α-As₂Te₃, substitutional Cd on the As site (Cd(As)), at the 4i position with 6 Te nearest neighbours at 2.87 Å on average by HSE06 hybrid DFT (remark: a charge may not be stable; a further charge may be stable; this method missed its lab check) => max. stable charge state q 1 e, minimum stable charge q_min -1 e
zinc-blende InSb (space group F-43m), Cd on In's site by HSE06 hybrid DFT (remark: this method missed its lab check) => max. stable charge state q 0.00 e, minimum stable charge q_min -1 e
cubic ordered Mg₀.₂₅Zn₀.₇₅Se (space group P4̄3m, cubic), substitutional Fe on the Mg site (Fe(Mg)), ordered phase of the alloy by HSE06 hybrid DFT (remark: this method missed its lab check) => max. stable charge state q 1 e, minimum stable charge q_min 0.00 e
MgAl₂O₄ spinel (space group Fd3̄m, cubic), substitutional Si on the Mg site (Si(Mg)) by HSE06 hybrid DFT (remark: a further charge may be stable) => max. stable charge state q 2 e, minimum stable charge q_min 0.00 e
sphalerite-type CdTe, substitutional Ba on the Cd site (Ba(Cd)) by r2SCAN+rVV10 with HSE06 band edges => max. stable charge state q 1 e, minimum stable charge q_min 0.00 e
YAG (Y3Al5O12) (space group Ia-3d), interstitial Pd by HSE06 hybrid DFT (remark: a lower state may be missing; a further charge may be stable; the carriers may be the host's own; a charge may not be stable; this method missed its lab check) => max. stable charge state q 4 e
cubic BAs, substitutional Ca on the B site (Ca(B)) by r2SCAN with HSE06 band edges (remark: this method missed its lab check) => max. stable charge state q 1 e, minimum stable charge q_min -1 e
rock-salt PbSe (space group Fm-3m), As on Se's site by DD-RSH-CAM (remark: this method missed its lab check) => max. stable charge state q 0.00 e, minimum stable charge q_min -1 e
rhombohedral Bi₂Se₃, substitutional Sb on the Se site (Sb(Se)), Wyckoff position 6c, coordinated by 3 Bi at an average distance of 2.85 Å by r2SCAN+rVV10 with HSE06 band edges (remark: a further charge may be stable; a charge may not be stable; this method missed its lab check) => max. stable charge state q 5 e, minimum stable charge q_min -1 e
triclinic ordered GeSe₀.₂₅S₀.₇₅ (space group P1̄, triclinic), substitutional Li on the Ge site (Li(Ge)), ordered-alloy cell, site 2i, S coordination number 3, mean interatomic distance to these S atoms 2.44 Å by DD-RSH-CAM (remark: this method missed its lab check) => max. stable charge state q 0.00 e, minimum stable charge q_min -1 e
tetragonal ordered Ga₀.₅Al₀.₅Sb (space group P4̄m2, tetragonal), substitutional Na on the Al site (Na(Al)), ordered phase of the alloy by HSE06 hybrid DFT (remark: a further charge may be stable) => max. stable charge state q 0.00 e, minimum stable charge q_min -2 e
cristobalite-like GeSe₂ (space group I4̄2d, tetragonal), substitutional B on the Se site (B(Se)) by r2SCAN+rVV10 with HSE06 band edges (remark: a further charge may be stable) => max. stable charge state q 0.00 e
tetragonal ordered In₀.₅Al₀.₅P (space group P4̄m2, tetragonal), substitutional Ba on the Al site (Ba(Al)) by DD-RSH-CAM (remark: a charge may not be stable; a further charge may be stable; this method missed its lab check) => max. stable charge state q 2 e
Pb_W in free-standing monolayer 2H-WSe₂ by HSE06 hybrid DFT (remark: a charge is only barely stable) => upper limit of the stable charge-state range 1 e, most negative thermodynamically stable charge -2 e
Aurivillius-phase SrBi2Ta2O9 (space group Cmc21), interstitial Co by r2SCAN with HSE06 band edges (remark: a lower state may be missing; a further charge may be stable) => max. stable charge state q 5 e
ScAl7N8 (space group Cm), Pt on Sc's site, an ordered alloy by r2SCAN with HSE06 band edges (remark: the carriers may be the host's own; a charge may not be stable; a further charge may be stable) => max. stable charge state q 3 e
beta-Si3N4 (space group P63/m), C on Si's site by DD-RSH-CAM => max. stable charge state q 1 e
alpha-NbO2 (space group I41/a), C on O's site, on the 16f site with 3 Nb neighbours at a mean 2.04 Å by DD-RSH-CAM (remark: a further charge may be stable; a lower state may be missing) => max. stable charge state q 0.00 e, minimum stable charge q_min -2 e
CuAu-ordered Ga₀.₅Al₀.₅As (space group P4̄m2, tetragonal), substitutional Pd on the Ga site (Pd(Ga)), ordered phase of the alloy by DD-RSH-CAM => max. stable charge state q 1 e, minimum stable charge q_min -2 e
B1 PbS, substitutional Ag on the Pb site (Ag(Pb)) by HSE06 hybrid DFT (remark: this method missed its lab check) => max. stable charge state q 0.00 e, minimum stable charge q_min -1 e
cubic ordered In₀.₂₅Al₀.₇₅P (space group P4̄3m, cubic), substitutional Sb on the In site (Sb(In)), ordered phase of the alloy by r2SCAN with HSE06 band edges => max. stable charge state q 2 e
stibnite (Sb₂S₃), Ag interstitial defect (Agᵢ) by DD-RSH-CAM (remark: a lower state may be missing; a further charge may be stable; this method missed its lab check) => max. stable charge state q 3 e, minimum stable charge q_min -1 e
cubic ordered Ga₀.₇₅Al₀.₂₅P (space group P4̄3m, cubic), substitutional K on the Al site (K(Al)), ordered phase of the alloy by HSE06 hybrid DFT => max. stable charge state q 1 e, minimum stable charge q_min -2 e
cubic ordered Ga₀.₂₅Al₀.₇₅P (space group P4̄3m, cubic), Li interstitial defect (Liᵢ), ordered phase of the alloy by DD-RSH-CAM (remark: a lower state may be missing; this method missed its lab check) => max. stable charge state q 1 e, minimum stable charge q_min 0.00 e